formula	space group	system	functional	remark	result	experimental value
PdPtSi	F-43m	-	DFT-PBE	-	density of states within about 0.2 eV of the Fermi level 0.477 states/eV per atom; mean Fermi velocity 6.266 10⁵ m/s	-
GeSe2Sn	-	two-dimensional (2D) nanosheet, +2% uniaxial strain along the shortest lattice vector	DFT-PBE	-	lattice constant a 4.190 Å; lattice constant b 4.352 Å; mean distance to the nearest neighbour 2.627 Å; height between the outermost atoms 2.690 Å; shortest distance from Ge to its first shell of neighbours 2.543 Å; longest distance from Ge to its first shell of neighbours 2.711 Å	-
Ge2As2STe4	R3m	-1% biaxial strain in the (0001) plane	rev-vdW-DF2	-	lattice constant a 3.990 Å; lattice constant c 51.70 Å; density 5.853 g/cm³; mean distance to the nearest neighbour 2.772 Å; shortest distance from As to its first shell of neighbours 2.814 Å; longest distance from As to its first shell of neighbours 3.020 Å	-
Mo4AlC3	P63/mmc	-	PET-OMat-S (machine-learned potential)	without LO-TO splitting	highest zone-center phonon 638 cm⁻¹	-
OSSn	P-4m2	-	PBE+D3(BJ)	-	density 4.920 g/cm³; mean distance to the nearest neighbour 2.207 Å; lattice constant a 3.642 Å; lattice constant c 8.488 Å; mean distance from the Sn site to its 4 nearest neighbours 2.207 Å	OSSn (phase not stated): density = 5.31 g/cm³ (experimental, not X-ray)
molybdenum(IV) telluride (MoTe2)	-	two-dimensional (2D) nanosheet, biaxially strained in plane by +2%	DFT-HSE06	-	calculated smallest direct gap 1.600 eV	-
Ga2TeSe	P-6m2	at 4 GPa	PBEsol+D3	-	volume 24.7 Å³ per atom	-
Al4SSeTe2	P3m1	-	GW (G0W0@PBEsol)	-	calculated smallest direct gap 2.018 eV	-
Ni3PtSi4Ti4	Pm	-	DFT-PBEsol	-	volume 13.2 Å³ per atom	-
lanthanum zinc titanate (La2ZnTiO6)	R-3	(0001) plane strained biaxially by -1%	DFT-PBEsol	-	strain normal to the (0001) plane 0.848 %	-
TaNb2VC2	Cm	+2.4% uniaxial strain along [100]	DFT-PBE	-	density of states within about 0.2 eV of the Fermi level 0.409 states/eV per atom; energy relative to the unstrained cell 3.386 meV/atom; uniaxial stress, positive in tension 3.688 GPa	-
S2TlY	R-3m	-	PET-OMAD-S (machine-learned potential)	-	volume 25.0 Å³ per atom	-